Computed values

With HSE, we obtain for a Be$_\text{Al}$ center in AlSb (aluminum antimonide) [F$\bar{4}$3m] (charge state -1) a distance from Be to Sb (the 4 nearest Sb) of 2.49 Å and a stretching force constant between Be and Sb (the 4 nearest Sb) of 3.4 eV/Å².